amorphous InGaZnO4 of low density (5.53 g/cm³), O atom (neighbours Ga at 1.91 Å (which has 4 O), Zn at 1.98 Å (4 O), Zn at 2.06 Å (4 O), In at 2.27 Å (5 O); 2.33 Å from the defect) at an O vacancy (charge +2; the missing O was bonded to 1 Ga and 2 Zn; nearest metals Zn at 2.2 Å, Ga at 2.3 Å, Zn at 2.5 Å, Zn at 3.1 Å and Ga at 3.7 Å) | r2SCAN with a full core hole (remark: such values missed their lab check; a learned potential made the glass) | shift in the O K-edge absorption threshold with respect to the same atom without the defect: 0.38 eV | defect-induced shift of the same atom's O K-edge absorption centroid: -0.23 eV